Task: estimate the PBEsol ΔSCF on r2SCAN+rVV10 geometries result for a surface O atom (bonded to Si, and to Si of the adsorbate; 0.4 Å below the adsorbate-free surface's top heavy atom) beside the adsorbed product of the step O-H* + SiPh(OMe)3 → O-Si(OMe)3* + C6H6 on α-cristobalite SiO2(101) surface with 4.9 single silanol groups per nm² (surface coverage 0.61 nm⁻²) (remark: its lab check passed, but had no case like this; the product may have lower forms).
Answer: O 1s XPS binding energy referred to the vacuum level of the surface before adsorption and calibrated to a single measured peak 538.18 eV and XPS chemical shift of O 1s from the substrate component 0.23 eV